PBEsol, harmonic gives CsPd2H (space group Fd-3m) a lowest non-acoustic phonon frequency at Γ using the PBEsol functional (negative values denote imaginary modes) of 65 cm^-1, an ω_max(Γ) (PBEsol, no NAC) of 1144 cm^-1, a lowest phonon frequency at cell-doubling q-points (PBEsol, negative if imaginary) of 48 cm^-1, a PBEsol minimum phonon frequency ω_min (negative if imaginary, otherwise set to 0) of 0 cm^-1, a PBEsol highest phonon frequency ω_max of 1163 cm^-1 and a centroid of the PBEsol phonon density of states of 332 cm^-1.
PBEsol, of the electrons alone gives CsScO2 (space group R3m, rhombohedral) an optical refractive index of 2.161 and a refractive index anisotropy (Δn) of 0.072.
r²SCAN predicts that Zr2Pd2GaBi (space group P-4m2, tetragonal) has a volumetric mass density of 8.87 g/cm^3, a formation energy with respect to competing phases of 5 meV/atom and a cohesive energy per atom of 4.81 eV per atom.
optB86b-vdW gives Sb(OH)2Br (space group Fmm2) a cell volume per atom of 19.6 Å³/atom.
r²SCAN gives Cs2Pt3Pb2 (space group R-3m) a cell volume per atom of 31.3 Å³/atom.
r²SCAN gives LuNi5 (space group P6/mmm, hexagonal) a volumetric mass density of 10.04 g/cm^3, a formation energy with respect to competing phases of -18 meV/atom, a cohesive energy per atom of 4.90 eV per atom and a Fermi-level density of states of 0.72 per eV per atom.
HSE06 gives rhombohedral boron monosulfide a calculated smallest direct band-gap energy Eg,dir of 4.37 eV.
r²SCAN gives ordered Hg0.5Zn0.5Se2C2N2 (space group I-4, tetragonal) a clamped-ion permittivity ε∞ computed with the r2SCAN functional of 3.62.
r²SCAN+rVV10 gives LiSrBi (space group Pnma, orthorhombic) a static relative permittivity of 17.6.
PBE, from the Fermi surface gives RhTa2Se5 (space group Cmcm, orthorhombic) a ⟨ħω_p⟩ of 1.08 eV.
r²SCAN+D4 predicts that ZrCl4 (zirconium chloride) (space group Cmmm, orthorhombic) has a calculated band gap of 2.45 eV.
r²SCAN gives KPtTl (space group Pnma, orthorhombic) a maximum zone-center phonon frequency without the nonanalytic correction of 148 cm^-1.
r²SCAN gives AgTaO3 (space group C2/c) a volumetric mass density of 7.72 g/cm^3 and a cohesive energy per atom of 6.05 eV per atom. As measured, AgTaO3 (perovskite type) has a density of 9.244 g/cm³ (X-ray cell volume).
G0W0@r²SCAN (with r²SCAN's spin-orbit coupling added) predicts that CsTlBi2S4 (space group P2/m, monoclinic) has a calculated spin-orbit-corrected G0W0 minimum direct gap of 1.23 eV and a calculated offset of the smallest direct gap above the band gap in G0W0 with SOC of 0.00 eV.
DD-r²SCANH with spin-orbit coupling predicts that Li4CuCl5 (space group Cmmm, orthorhombic) has a calculated band gap of 4.68 eV.
r²SCAN+rVV10 predicts that NaZr2H3O3 (space group R3m, rhombohedral) (remark: without LO-TO splitting) has a highest Γ-point phonon frequency of 1460 cm^-1.